- rhombohedral ordered GaP0.875As0.125 in R3, neutral P vacancy defect (site 1 of 3), 32-atom supercell, referenced to the pure elements: DFT (LDA) (remark: doubtful: it includes the strain energy of another functional's geometry) defect formation energy 2.5 eV